Calculated properties

1. B replacing one Si atom near the interface of the Si₄O₅N₂/Si(001) stack after H addition, 1.1 Å from interface 1 on the Si side: HISS (remark: one site in one model; includes a wider rearrangement of the stack; not checked against measurements) energy released on binding a free H atom, with the defect in charge state +1 both before and after 0.44 eV
2. hydroxylated wz-ZnO(0001) with 5.6 bridging OH per nm², reaction O-SnMe3* + H2O → O-SnMe2(OH)* + CH4 (co-reactant's ligand exchange; following O-H* + SnMe4 → O-SnMe3* + CH4; the grafted Sn is bonded to one O of the surface), 1.08 nm² slab cell: r2SCAN+rVV10 (remark: the polar slab has an unscreened field; the saddle covers only a later part of the step) lower limit of the transition-state imaginary frequency 1092 cm-1
3. ZnTe, F-on-Te substitution, 1×10²⁰ cm⁻³ defects in the +1 charge state, F displaced from the lattice site on relaxation, without phonon–carrier scattering: PBEsol (partly with r2SCAN force constants) + T-matrix and Boltzmann transport (remark: the same calculation in r2SCAN missed its lab check on dopants that give free carriers; the defect's scattering is probably a little low) average rate of phonon scattering by defects at 0.5 THz from bond-stiffness changes alone 0.98 ns⁻¹, average rate of phonon scattering by defects at 1 THz from bond-stiffness changes alone 84 ns⁻¹, average rate of phonon scattering by defects at 1.5 THz from bond-stiffness changes alone 61 ns⁻¹, average rate of phonon scattering by defects at 2 THz from bond-stiffness changes alone 65 ns⁻¹
4. reaction chd* → cyclo[CH2CHCHCHCHCH]* + H* on Ir(111) precovered with 1.9 (EtCp) per nm², 1.61 nm² cell, chd: 1,3-cyclohexadiene: harmonic transition-state theory on RPBE//rev-vdW-DF2 (remark: any barrier to entering the layer is left out; may be too fast, as any rise to the separated fragments isn't counted) log10 of the reactive sticking probability at 300 °C, assuming no blocking by the layer -7.8
5. gas-phase reaction VOCl₃ + CH₃CH(CH₃)OH → VO(CH₃CH(CH₃)O)Cl₂ + HCl: ωB97M-V//ωB97X-D3(BJ) (remark: this method missed its lab check on transition metals' reaction enthalpies) enthalpy of reaction at 298 K -30.9 kJ mol⁻¹, molar Gibbs energy change on reaction at 100 °C and a pressure of 1 bar -18.6 kJ mol⁻¹, molar Gibbs energy change on reaction at 200 °C and a pressure of 1 bar -14.6 kJ mol⁻¹, molar Gibbs energy change on reaction at 300 °C and a pressure of 1 bar -10.6 kJ mol⁻¹, molar Gibbs energy change on reaction at 400 °C and a pressure of 1 bar -6.6 kJ mol⁻¹
6. AlN in the flat-layer P6_3/mmc-type hexagonal structure (planarity imposed), 16.7% of cation sites occupied by Fe, zero external stress, random alloy modelled by one Al₄₀Fe₈N₄₈ SQS: DFT (LDA) (remark: not checked against measurements; an electronic state is unsure) cell length a 3.303 Å, c 4.047 Å
7. an O vacancy near the interface of HfSiO4 on Si(001), 4.4 Å into the amorphous HfSiO4 from interface 2, the lower (001) face of Si against HfSiO4, at a site bonded to 1 Hf + 2 Si: hybrid DFT (HSE06) (remark: one site in one model; shallow levels aren't counted; includes a wider rearrangement of the stack) Fermi-level-independent charge state within the band gap of Si 0.00 e
8. amorphous In-Ga-Zn oxide (In:Ga:Zn = 3:2:1), O atom (bonded to 1 Ga and 3 Zn at 1.85 to 2.20 Å), defect-free, quenched sample 6: HSE06 on r2SCAN geometries (remark: such values missed their lab check; a learned potential made the glass; the sign means little, as η is near 1) ¹⁷O quadrupole coupling constant (C_Q) -3.34 MHz
9. RhH(PF₃)₄ on the (111) surface of rhodium precovered with 5.7 NH species per nm², simulation cell of 1.57 nm² in the surface plane: optB88-vdW//rev-vdW-DF2 (remark: the same calculation in rev-vdW-DF2 missed its lab check on clean surfaces; an adsorbed state may be short-lived) adsorption energy (negative values indicate binding) -1.14 eV
10. baddeleyite (ZrO₂), Zr vacancy, charge state -4: PBEsol (partly with r2SCAN force constants) + T-matrix (remark: not checked against measurements; the defect's scattering is probably a little low; a charged defect's resonance can depend on the cell's size; the change in the bonds probably reaches beyond the atoms calculated; the host's anharmonic force constants fit less well than usual; a lower structure may have been missed; this charge state may not be the stable one) frequency of the lowest phonon-scattering resonance, sharp or broad, determined from scattering phase shifts 2.4 THz
11. Ru in P63/mmc, Mg-O pair (Mg on Ru's site and interstitial O), 96-site supercell, 1.84 Å apart, sharing no host neighbours, O beside 3 Ru: PBEsol on rescaled r2SCAN geometries (remark: not checked against measurements) Eb (positive if bound) 0.814 eV
12. amorphous Si₃N₄ slab bearing 4.3 NH₂ and 4.3 NH per square nanometer of surface, etch step (*N)2Si(OH)2 + H2O(g) + H2O(g) → (*N)Si(OH)3 + *NH + H2O(g) (H2O breaking the Si-N back bond, with a second H2O as the proton's relay; once the site has reacted with 1 H2O), central Si with r(Si–O) = 1.63, 1.66 Å and r(Si–N) = 1.75, 1.79 Å before reaction, scissile bond 1.75 Å, A_cell = 1.16 nm²: rev-vdW-DF2//r2SCAN+rVV10 (remark: not checked against measurements; one patch of a glass that a learned potential made; one site of one small amorphous model; the surface is metastable, as it has a lower form) co-adsorption energy of the two reactant molecules (negative if bound) -1.18 eV, E(separated products) − E(separated reactants) at the best site found -1.15 eV